DFT results

Fe2Co in P-3m1, (10-10) facet, 6.9 Å thick layer by r2SCAN meta-GGA -> work function 4.29 eV
Zr2TiSnTe8 in P2/m, 2D slab, thickness of 2 layers by r2SCAN+D3(BJ) -> work function 5.30 eV
MoRh3Zn2 in P4/mmm, (101) facet, 10.9 Å thick layer by GGA-PBEsol -> work function 4.37 eV
Cd2SSe in I41/amd, (110) surface, 5.9 Å film by GGA-PBEsol -> work function 5.03 eV
SrMgPdAg in R3m, (11-20) facet, 9.2 Å thick layer by HSE06 hybrid DFT -> work function 3.36 eV
RhPt2Al3 in P4/mmm, (110) facet, 6.2 Å thick layer by GGA-PBEsol -> work function 4.96 eV
RhPt2Zn3 in P4/mmm, (110) surface, 10.7 Å film by GGA-PBEsol -> work function 5.06 eV
HfTiAuCu in P4mm, (110) facet, 9.3 Å thick layer by HSE06 hybrid DFT -> work function 4.42 eV